HSE06 hybrid DFT run on corundum-type gallium oxide, Au atom occupying a Ga lattice site (remark: spin-orbit coupling matters here, and is left out; less sure for a partly filled d or f shell; the host's gap may be too narrow) finished: double acceptor level (-2/-1) above E_v = 3.52 eV, double acceptor level (-2/-1) below E_c = 1.11 eV
r2SCAN+rVV10 with HSE06 band edges run on wurtzite CdSe (space group P63mc), C on Se's site (remark: spin-orbit coupling matters here, and is left out; a charge may not be stable) finished: triple donor level (+2/+3) above E_v = 0.01 eV, triple donor level (+2/+3) below E_c = 1.57 eV, transition level (0/+2) above E_v = 0.25 eV, transition level (0/+2) below E_c = 1.33 eV, double acceptor level (-2/-1) above E_v = 1.51 eV, double acceptor level (-2/-1) below E_c = 0.08 eV